Simulation summary

* MgV2O4 in I41/amd, at 10 GPa: PBEsol+DMFT long-time d-shell moment in the paramagnet (maximum over sites) 1.837 μ_B, largest instantaneous d-shell magnetic moment 2.117 μ_B
* CrSi2 in P4/mmm: MVS (remark: not the ground state) density of electronic states g(E) within roughly 0.2 eV on either side of the Fermi level 0.268 states/eV per atom, average Fermi velocity 4.950 10⁵ m/s, spin polarization ratio near the Fermi energy -62.88 %, maximum local spin moment 1.969 μ_B
* Ta2ReS2Se4 in P3m1: r2SCAN+D3(BJ) density of electronic states g(E) within roughly 0.2 eV on either side of the Fermi level 0.686 states/eV per atom
* CaGa2 in P6/mmm: WC density of electronic states g(E) within roughly 0.2 eV on either side of the Fermi level 0.436 states/eV per atom, average Fermi velocity 7.085 10⁵ m/s
* V₃GeN₂ in P6₃/mmc: DFT (PBEsol) density of electronic states g(E) within roughly 0.4 eV on either side of the Fermi level 0.855 states/eV per atom
* CdZrSi2O7 in C2: DFT (PBEsol) computed band gap 3.64 eV
* Rh₂AgGe in P4/mmm, ordering with P4/mmm symmetry, 33% of pairs unlike: SevenNet-l3i5 (machine-learned potential) energy relative to the Fm-3m ordering -72.69 meV per atom
* Cu₂CdSiTe₄ in Fmm2: r2SCAN meta-GGA photon energy at which the absorption coefficient reaches 10 μm⁻¹ 1.655 eV, reflectivity at 589 nm 31.27 %, index of refraction n for 589 nm light 3.250, Im(ñ) at 589 nm 0.924, index of refraction n for 193 nm light 1.681, Im(ñ) at 193 nm 2.043
* ordered CdPbSe₀.₅Te₁.₅ in Amm2: r2SCANh photon energy at which the absorption coefficient reaches 10 μm⁻¹ 2.328 eV, reflectivity at 589 nm 29.57 %, index of refraction n for 589 nm light 3.378, Im(ñ) at 589 nm 0.137, index of refraction n for 193 nm light 1.206, Im(ñ) at 193 nm 1.914
* ordered HfSe₁.₇₅Te₀.₂₅ in P3m1, biaxially strained by -3% in the (0001) plane: rVV10 mean atomic volume 25.3 Å³ per atom
* VSTe in I2₁2₁2₁: r2SCAN meta-GGA crystallographic density Dx 3.974 g/cm³, mean nearest-neighbour distance 2.333 Å, length of lattice vector a 5.620 Å, cell length b 5.897 Å, lattice parameter c 10.62 Å, avg. NN distance at the V site (2 neighbors) 2.217 Å
* CrTi₃C₂N₂ in P3m1: r2SCAN meta-GGA elastic stiffness coefficient c33 606.7 GPa, elastic stiffness coefficient c44 90.95 GPa, Poisson's ratio from the Hill-averaged bulk and shear moduli 0.289, longitudinal wave speed cL in a polycrystal 9.158 km/s, transverse sound velocity vt of the polycrystalline aggregate 4.987 km/s, Debye temperature derived from elastic moduli 777.0 K